r²SCAN+rVV10 run on Si0.5Ge0.5(100)-(2×1) with one F per dimer atom, etch step F2(g) → F (on a further Ge and a further Ge) + F (on its neighbour Si), with the surface's Ge-Ge parted (the first reaction of F2 near the Ge-Si back bond of (*Si)2GeF2; once the site has reacted with 1 F2), at a site where one Ge atom starts bonded to F at 1.72, F at 1.77, Si at 2.39, Si at 2.40 Å, 1.22 nm² cell (remark: not checked against measurements; one random arrangement of the alloy) finished: E_ads of the reactant prior to reaction (more negative = stronger binding) = -0.24 eV, reaction energy with the separated reactants as the zero of energy = -5.41 eV
HSE06-D3(BJ)//r²SCAN+rVV10 run on low-quartz SiO2 (0001) surface capped with F at 9.7 atoms per nm², etch step (*O)SiF3 + HF(g) → *OH + SiF4(g) (HF breaking the last Si-O back bond; once the site has reacted with 1 HF), 1.44 nm² cell (remark: not checked against measurements) finished: E_ads = E(surface + reactant) − E(surface) − E(reactant) = -0.24 eV, E_rxn (non-interacting products minus non-interacting reactants) = -0.10 eV, energy of the adsorbed products relative to the separated reactants = -0.49 eV, desorption energy of the gas-phase product = 0.40 eV
rev-vdW-DF2//r²SCAN+rVV10 run on otherwise H-covered AlN(0001), reaction Mg(C5H5)2(g) + NH2* → NH(MgC5H5)* + C5H6(g) (exchange with a surface group; the two bonds swap partners) at a surface Al atom, H on three top atoms in four, a neighbouring Al bears H, 1.00 nm² cell (remark: not checked against measurements; the surface rearranged as it relaxed) finished: adsorption energy before reaction, E(adsorbed) − E(separated) = -1.10 eV, reaction energy with both reactants and products at infinite separation = -0.05 eV, reaction energy ΔE, separated reactants → adsorbed products (before desorption) = -0.55 eV, product desorption energy = 0.50 eV
RPBE//r²SCAN+rVV10 run on Si(111) saturated with one H on every outermost Si atom, reaction Si-H* + SiMe3(NMe2) → Si-SiMe3* + HNMe2 (ligand exchange on a hydrogen-ended surface), 1.15 nm² cell (remark: not checked against measurements) finished: adsorption energy before reaction, E(adsorbed) − E(separated) = 0.24 eV, reaction energy with both reactants and products at infinite separation = 0.46 eV, reaction energy ΔE, separated reactants → adsorbed products (before desorption) = 0.65 eV, product desorption energy = -0.19 eV
HSE06-D3(BJ)//r²SCAN+rVV10 with a ωB97M-V cluster correction run on H/Ge(100)-(2×1) with H-Ge-Ge-H dimers, etch step (*Ge)2(*GeH)GeH + CF2(g) → (*Ge)(*GeH)GeH-CF2-*Ge (CF2 inserting into the Ge-Ge back bond), 1.28 nm² cell (remark: not checked against measurements) finished: E_ads = E(surface + reactant) − E(surface) − E(reactant) = -0.19 eV, product energy minus the sum of the isolated reactant energies = -1.30 eV
ωB97M-V//r²SCAN+rVV10 run on TiO2 (rutile, P4₂/mnm, clean (110) surface), etch step SOCl2(g) → Cl (on 1 Ti) + SOCl (on 1 O and 1 Ti) (SOCl2 breaking its S-Cl bond), 1.15 nm² cell (remark: not checked against measurements; sensitive to the slab's thickness) finished: E_ads of the reactant prior to reaction (more negative = stronger binding) = -1.10 eV, reaction energy with the separated reactants as the zero of energy = -2.34 eV
RPBE//r²SCAN+rVV10 run on bare bixbyite In2O3(111), reaction MoO2Cl2 → MoO2Cl* + Cl* (dissociative adsorption), 1.78 nm² cell (remark: not checked against measurements) finished: adsorption energy before reaction, E(adsorbed) − E(separated) = -0.33 eV, reaction energy with the separated reactants as the zero of energy, to the product = -1.29 eV, reaction energy at the most stable site found, from separated reactants to product = -1.38 eV
rev-vdW-DF2//r²SCAN+rVV10 run on fivefold-coordinated site on the α-AlF3 (01-12) surface, ligand transfer F* + BBr3 → Br* + BFBr2, which hands Br to a top Al atom (originally bonded to 5 F), 1.92 nm² cell (remark: not checked against measurements) finished: E_ads of the reactant prior to reaction (more negative = stronger binding) = -0.84 eV, reaction energy before product desorption, relative to the separated reactants = -1.03 eV
HSE06-D3(BJ)//r²SCAN+rVV10 run on pristine monoclinic HfO2(-111), etch step *Hf + *OH + HBr(g) → *Hf-Br + H2O(g) (HBr turning OH into H2O; once the site has reacted with 1 HBr), 1.31 nm² cell (remark: not checked against measurements) finished: E_ads of the reactant prior to reaction (more negative = stronger binding) = -0.54 eV, reaction energy before product desorption, relative to the separated reactants = -0.99 eV
rev-vdW-DF2//r²SCAN+rVV10 run on (001)-oriented tetragonal SrTiO3 with a clean SrO-terminated surface, etch step CF4(g) → CF3 (on 1 O and 1 Sr) + F (on 4 Sr and 1 Ti) (CF4 breaking its C-F bond), 1.21 nm² cell (remark: not checked against measurements) finished: E_ads of the reactant prior to reaction (more negative = stronger binding) = -0.21 eV, reaction energy with the separated reactants as the zero of energy = -3.17 eV
HSE06-D3(BJ)//r²SCAN+rVV10 run on hydroxylated (110) face of rutile SnO2 with 4.7 terminal OH and 4.7 bridging OH per nm², reaction O-H* + SiMe3(NMe2) → O-SiMe3* + HNMe2 (first ligand exchange), 1.29 nm² cell (remark: not checked against measurements; sensitive to the slab's thickness) finished: adsorption energy before reaction, E(adsorbed) − E(separated) = -0.82 eV, reaction energy with both reactants and products at infinite separation = -0.89 eV, reaction energy ΔE, separated reactants → adsorbed products (before desorption) = -1.03 eV, product desorption energy = 0.14 eV
HSE06-D3(BJ)//r²SCAN+rVV10 run on wurtzite-phase ZnO(0001) ALD starting surface with 5.6 bridging hydroxyls (OH) per nm², reaction O-H* + SiMe3(NMe2) → O-SiMe3* + HNMe2 (first ligand exchange), 1.08 nm² cell (remark: not checked against measurements; a more strongly bound state lies off this path; the polar slab has an unscreened field) finished: adsorption energy before reaction, E(adsorbed) − E(separated) = -0.83 eV
rev-vdW-DF2//r²SCAN+rVV10 run on β-phase Si3N4(0001) with surface group densities of 6.0 nm⁻² (NH2) and 6.0 nm⁻² (NH), reaction N-MoF5* + NH3 → N-MoF4(NH2)* + HF (co-reactant's ligand exchange; following N-H* + MoF6 → N-MoF5* + HF; the grafted Mo is bonded to one N of the surface; one surface proton has also moved), 1.50 nm² cell (remark: not checked against measurements) finished: adsorption energy before reaction, E(adsorbed) − E(separated) = -0.43 eV, reaction energy with both reactants and products at infinite separation = 0.60 eV, energy of the separated products relative to the separated reactants, at the best site found = 0.55 eV, reaction energy ΔE, separated reactants → adsorbed products (before desorption) = 0.07 eV, product desorption energy = 0.53 eV
rev-vdW-DF2//r²SCAN+rVV10 run on clean copper (111) surface, reaction W(CO)6 → W(CO)5* + CO* (dissociative adsorption), 0.88 nm² cell (remark: not checked against measurements) finished: adsorption energy before reaction, E(adsorbed) − E(separated) = 0.09 eV, reaction energy with the separated reactants as the zero of energy, to the product = -1.16 eV
RPBE//r²SCAN+rVV10 run on bare (1-102) surface of α-Al2O3, etch step HCl(g) → Cl (on 1 Al) + H (on 1 O) (HCl splitting its H-Cl bond, starting over Al and O), 1.22 nm² cell (remark: not checked against measurements) finished: E_ads of the reactant prior to reaction (more negative = stronger binding) = -0.07 eV, reaction energy with the separated reactants as the zero of energy = -1.46 eV
rev-vdW-DF2//r²SCAN+rVV10 run on clean silicon (001) 2×1 surface with one arsenic atom in the nearest like top-layer site not bonded to the site, reaction SiH4(g) → SiH3* + H* (dissociative adsorption) at the two atoms of one dimer (bare Si and bare Si), 2.36 nm² cell (remark: not checked against measurements) finished: adsorption energy before reaction, E(adsorbed) − E(separated) = -0.39 eV, reaction energy with the separated reactants as the zero of energy, to the product = -2.09 eV